Formula & Space group & Case & Functional & Remark & Result \\
\hline
TaSi & No. 62 & - & optB88-vdW & - & mean density of states in a window of roughly ±0.2 eV centred on E$_{F}$ 0.533 states/eV per atom \\
V$_{2}$SiMoC$_{4}$ & No. 156 & - & SCAN & - & mean density of states in a window of roughly ±0.2 eV centred on E$_{F}$ 0.465 states/eV per atom \\
Ti$_{3}$Ir$_{2}$NiZn$_{3}$ & No. 189 & - & HSE06 & doubtful: the average over energy may be far from the value at the Fermi level itself, and can even change the other way & mean density of states in a window of roughly ±0.2 eV centred on E$_{F}$ 0.611 states/eV per atom \\
SrCuGe & I41md & - & HSE06 & - & mean density of states in a window of roughly ±0.2 eV centred on E$_{F}$ 0.391 states/eV per atom \\
Cu3Au-type Ni$_{3}$Sn & - & uniaxially strained by +1.6% along [001] & HSE06 & - & mean density of states in a window of roughly ±0.2 eV centred on E$_{F}$ 0.397 states/eV per atom; mean magnitude of the group velocity on the Fermi surface 2.394 10⁵ m/s; energy difference ΔE with respect to the unstrained lattice 1.722 meV/atom; σ$_{uniaxial}$ (tensile > 0) 2.702 GPa \\
V2NbFe & P4/mmm & - & LDA & - & mean density of states in a window of roughly ±0.2 eV centred on E$_{F}$ 0.956 states/eV per atom; mean magnitude of the group velocity on the Fermi surface 3.294 10⁵ m/s; spin polarisation near the Fermi level 18.71 %; largest single-site spin moment (m$_{max}$) 0.802 μ_B \\
Sc$_{5}$RuAl$_{4}$ & No. 123 & - & PBEsol & - & mean density of states in a window of roughly ±0.2 eV centred on E$_{F}$ 0.388 states/eV per atom; Hill shear modulus 52.77 GPa; Young's modulus (Voigt–Reuss–Hill average) 133.2 GPa; second-order elastic constant C$_{11}$ 143.1 GPa; second-order elastic constant C$_{12}$ 70.53 GPa; second-order elastic constant C$_{13}$ 79.26 GPa \\
Pt$_{2}$Te & No. 194 & uniaxially strained by +4.5% along [1-100] & PBEsol & - & mean density of states in a window of roughly ±0.2 eV centred on E$_{F}$ 0.488 states/eV per atom; energy difference ΔE with respect to the unstrained lattice 11.29 meV/atom; σ$_{uniaxial}$ (tensile > 0) 4.348 GPa \\
LaYSbO$_{2}$ & No. 107 & - & HSE06 & - & mean density of states in a window of roughly ±0.2 eV centred on E$_{F}$ 0.131 states/eV per atom \\
La$_{2}$NiCu$_{3}$ & No. 25 & - & HSE06 & - & mean density of states in a window of roughly ±0.2 eV centred on E$_{F}$ 0.577 states/eV per atom \\
YHfAs & No. 129 & - & WC+SOC & - & mean density of states in a window of roughly ±0.2 eV centred on E$_{F}$ 0.813 states/eV per atom \\
Ti$_{2}$TaRh & No. 123 & - & r2SCAN & - & mean density of states in a window of roughly ±0.2 eV centred on E$_{F}$ 0.846 states/eV per atom; mean magnitude of the group velocity on the Fermi surface 3.587 10⁵ m/s; unscreened plasma energy averaged over polarisation directions 4.676 eV; intraband plasma energy for polarisation parallel to the basal plane 5.308 eV; Drude plasma frequency for light polarized along c 3.039 eV; orientation-averaged ρλ product 9.648 10⁻¹⁶ Ω m² \\